First-principles data

* CrZrVO6 (P42nm): r2SCAN+U mean Bader charge on chromium atoms 1.94 e, mean Bader charge on zirconium atoms 2.69 e, mean Bader charge on vanadium atoms 2.41 e, mean Bader charge on oxygen atoms -1.17 e
* CsRb3P2O7 (C2/m): r²SCAN minimum P–O interatomic distance 1.52 Å, minimum Rb–O interatomic distance 2.81 Å, minimum Cs–O interatomic distance 2.98 Å